Computed values

Task: estimate the RPA@PBEsol//r²SCAN+rVV10 result for the reaction O(surface) + 2 HBr(g) → 2 Br(surface) + H2O(g) on initially bare m-HfO2(-111) after substitution of 5.3 O/nm² by 2 Br per O removed (cell area 1.31 nm²) (remark: not checked against measurements; a rebuilt layer, which a real surface needn't reach).
Answer: avg. reaction energy, zero to current coverage -0.82 eV

Q: What does r²SCAN+rVV10 give for the reaction O(g) → O(surface) on O-adsorbed Al(100) (θ = 25.1 O/nm², initially adsorbate-free surface) (cell area 1.27 nm²) (remark: this method missed its lab check; a rebuilt layer, which a real surface needn't reach)?
A: The avg. reaction energy, zero to current coverage is -8.07 eV.

Q: What does HSE06//r²SCAN+rVV10 give for the reaction H(surface) + HI(g) → I(surface) + H2(g) on H-terminated Si(111) (one H per top Si atom) with 0.9 H per nm² replaced by I (cell area 1.15 nm²) (remark: r2SCAN+rVV10 missed its lab check on metals)?
A: The avg. reaction energy, zero to current coverage is -0.75 eV.